First-principles data

VSi [Amm2, no. 38], -1% strain applied along the [001] axis by DFT-PBE → lattice constant a 3.883 Å, lattice constant b 3.009 Å, lattice constant c 4.505 Å, density 4.987 g/cm³, mean distance to the nearest neighbour 2.529 Å, shortest distance from Si to its first shell of neighbours 2.529 Å
KScTi2O6 [Amm2, no. 38], with the lattice vectors of KScZr2O6 by DFT-PBE → mean electron effective mass 2.32 m_e
TaVO5 [I4mm, no. 107] by DFT-HSE06 → theoretical smallest direct gap 1.347 eV
SnCdSe2 [P3m1], on the lattice of PbCdSe2 by DFT-HSE06 → theoretical smallest direct gap 1.964 eV